Ba5SnI4 (I4/m) by r2SCAN+rVV10 => interband ε2 at 0.5 eV 7.9, interband ε2 at 0.75 eV 2.4, interband ε2 at 1 eV 1.9, interband ε2 at 1.25 eV 4.0, interband ε2 at 1.5 eV 5.3, interband ε2 at 2 eV 4.5
Sc2MoIr5B2 (P4/mbm, tetragonal) by r2SCAN => interband ε2 at 0.5 eV 27, interband ε2 at 0.75 eV 29, interband ε2 at 1 eV 23, interband ε2 at 1.25 eV 20, interband ε2 at 1.5 eV 18, interband ε2 at 2 eV 27